DFT results

[r²SCAN] B-Ta2O5 (space group C2/c), Fe on Ta's site: local magnetic moment on the Fe atom in charge state 0, within its PAW sphere = 2.24 μB, local magnetic moment on the Fe atom in charge state -1, within its PAW sphere = 3.26 μB, local magnetic moment on the Fe atom in charge state -2, within its PAW sphere = 4.10 μB, local magnetic moment on the Fe atom in charge state -3, within its PAW sphere = 3.67 μB